DFT results

wurtzite AlN in P6_3mc, No. 186, pair made of a Sc substitutional on Al and a N self-interstitial, charge -3, atom: Sc with 5 N at 2.10 to 2.14 Å, part of the defect by r2SCAN meta-GGA → QTAIM atomic charge of Sc in the ground state 1.81 e
bare (100)-oriented TiN surface, ordered monolayer of the phosphonic acid C7H9O3P (R-PO(OH)2 → RPO3H* + ½ H2, R = benzyl) by BEEF-vdW on rev-vdW-DF2 geometries (remark: this kind of calculation missed its lab check) → surface coverage that minimizes the energy per molecule (out of 3.2, 3.74 and 4.48) 3.20 molecules/nm²